Simulation summary

* LiCuIn2S4 (space group I-4), neutral In-on-Cu antisite, 40-atom cell: MS1 computed gap between filled and empty levels 0.669 eV
* GaAl$_5$P$_3$As$_3$ (space group Pm, No. 6), neutral gallium-on-arsenic antisite (site 3 of 3), supercell size: 24 atoms: DFT-LDA computed gap between filled and empty levels 0.000 eV